According to BLYP, a neutral In interstitial in Ba3InSe4Cl (space group I4/mcm) (36-atom cell, from the pure elements) (remark: doubtful: it includes the strain energy of another functional's geometry) has a formation enthalpy of 3.19 eV.
According to r2SCAN meta-GGA, In_Ge in ScZn2Ge (space group P4/mmm, no. 123) (substituted fraction x = 1/8) has a N(E) within ~0.4 eV of EF of 0.285 states/eV per atom.
According to HSE06 hybrid DFT, the (11-20) surface of YHfP2 (space group R-3m, no. 166) (slab thickness = 7.6 Å) (remark: doubtful: it includes the strain energy of another functional's geometry) has a γ_surf of 1.61 J/m^2.
At the PET-OMAD-S (machine-learned potential) level, Ga3BiSb2Se6Te3 (space group P31m, no. 157) (remark: doubtful: it includes the strain energy of another functional's geometry) shows a formation energy from the elements of -0.29 eV per atom.
According to DFT (PBEsol), In_P[0] (next to 1 Al, 1 Ga and 2 In) in InGaAlP3 (space group Pm, no. 6) (24 atoms/cell) has a calculated HOMO-LUMO gap of 0.000 eV.
At the r²SCAN+SOC level, the (110) surface of RuRhPt2Al4 (space group P4mm, no. 99) (slab thickness = 4.3 Å) (remark: doubtful: it includes the strain energy of another functional's geometry) shows a γ_surf of 1.79 J/m^2.
At the r2SCAN meta-GGA level, Pb2HgSnTeSe3 (space group Pm, no. 6) (remark: doubtful: the cell and its end members may not have kept one structure) shows a mixing energy relative to Pb2HgSnTe4 and Pb2HgSnSe4 in the P2/m structure of -4.371 meV/atom.
According to HSE06 hybrid DFT, Ti_Ir[0] in Ti3Ir2Ga3 (space group P-62m, no. 189) (24 atoms/cell) has a N(E) within ~0.4 eV of EF of 0.475 states/eV per atom.
At the r2SCAN meta-GGA level, P_S (next to 1 Cu and 3 Rh) in Rh3Cu3S8 (space group R-3m, no. 166) (3.12% P doping) shows a lattice parameter a of 6.887 angstrom, a c-axis lattice parameter of 17.11 angstrom, an average bond length at the dopant site (4 nearest neighbors) of 2.287 angstrom and a relative variation of the volume per atom of -0.279 %.
At the rVV10 level, As substituting for Se (site 4 of 4) in ZrSSe (space group P3m1) (8.33% As) shows a calculated HOMO-LUMO gap of 0.000 eV.
According to optB86b-vdW, Re_Pd in L12 FePd3 (substituted fraction x = 1/24) (remark: doubtful: it includes the strain energy of another functional's geometry) has a substitutional energy of 1.03 eV.
At the PET-MAD-S 1.6 (machine-learned potential) level, P substituting for C (next to 6 Ti) in Zr2WTi2C5 (space group R-3m) (1 in 20) shows a substitutional energy of 0.04 eV.
According to r2SCAN meta-GGA, Mn_Ir (site 1 of 3) in MgSc6Ir5 (space group C2/m, no. 12) (substituted fraction x = 1/10) has a N(E) within ~0.4 eV of EF of 0.504 states/eV per atom.
According to PBEsol+U, CaTiS3 (space group I4/mcm) has a calculated band gap of 0.24 eV.
According to HSE06 hybrid DFT, Zn_Sn in Rh3Sn (space group Pm-3m, no. 221) (substituted fraction x = 1/8) (remark: doubtful) has a substitutional energy of 1.06 eV.
At the r2SCAN meta-GGA level, the (001) surface of Sc5Co2 (space group C2/c) (15.8 Å film) shows a mean nearest-neighbour (NN) spacing of 2.454 angstrom, an extent of the slab's atomic coordinates along the surface normal of 14.55 angstrom and a minimum interatomic distance of 2.296 angstrom.
According to r2SCAN meta-GGA, the (100) surface of MnCo (space group Pmma, no. 51) (slab thickness = 11.6 Å) has a γ_surf of 3.21 J/m^2.
According to HSE06 hybrid DFT, V_Ru[0] (next to 2 Pt and 10 Ru) in Ru5Pt (space group P-62m, no. 189) (36 atoms/cell) has a N(E) within ~0.4 eV of EF of 0.722 states/eV per atom.
At the optB86b-vdW level, Ca_Al[0] in Ca2PtAl3 (space group R-3m, no. 166) (24-atom simulation cell, with respect to the elemental phases) (remark: doubtful: it includes the strain energy of another functional's geometry) shows a formation enthalpy of 1.67 eV.
At the r²SCAN+SOC level, Sc3RuPt2 (space group P4/mmm, no. 123) shows a N(E) within ~0.2 eV of EF of 0.320 states/eV per atom.
At the r2SCAN meta-GGA level, a neutral Y vacancy in YRh2Sn (space group P63/mmc) (32-atom cell, from the pure elements) shows a formation enthalpy of 4.60 eV.
According to r²SCAN+SOC, Al_Ge (site 1 of 3) in RhGe4 (space group P3121, no. 152) (substituted fraction x = 1/24) (remark: doubtful: it includes the strain energy of another functional's geometry) has a substitutional energy of -0.69 eV.
According to r2SCAN meta-GGA, the (101) surface of Sc2PdCu2 (space group P4/mbm) (12.3 Å film) has a work function Φ of 3.21 eV.
According to DFT (PBEsol), the (11-20) surface of LaPdCuGa (space group R3m, no. 160) (slab thickness = 6.5 Å) has a γ_surf of 1.21 J/m^2.
According to DFT (PBEsol), TlInF3 (space group C2/m, no. 12) has a polycrystalline transverse sound velocity of 1.149 km/s and an elastic Debye temperature θD of 145.4 K.
At the optB88-vdW level, B1 scandium phosphide shows a N(E) within ~0.4 eV of EF of 0.130 states/eV per atom.
According to HSEsol, Mg7InSn2 (space group I4/mmm, no. 139) has a N(E) within ~0.4 eV of EF of 0.202 states/eV per atom.
According to HSE06 hybrid DFT, PbHgSn2Se4 (space group Cccm, no. 66) has a calculated band gap of 0.00 eV.
At the DFT (PBEsol) level, MgLaRhSi2 (space group F222, no. 22) (remark: doubtful: it relaxed to a cell whose proportions differ from the given one's by over 8%) shows a V/N of 18.4 A^3/atom.
At the r2SCAN meta-GGA level, Cd_Mg[0] (site 1 of 3) in Mg6CdZnS8 (space group P4/mmm, no. 123) (32-atom simulation cell, with respect to the elemental phases) shows a formation enthalpy of 2.02 eV.
At the HSE06 hybrid DFT level, the (10-10) surface of Sr6PtBi2 (space group P-62m, no. 189) (slab thickness = 22.9 Å) (remark: doubtful: it includes the strain energy of another functional's geometry) shows a γ_surf of 0.40 J/m^2.
According to HSE06 hybrid DFT, Te_S (next to 2 Hf and 1 Zr) in a sheet of ordered Hf0.75Zr0.25S2 (substituted fraction x = 1/24) has a calculated largest energy gap near the Fermi level of 1.794 eV and a calculated HOMO-LUMO gap of 1.794 eV.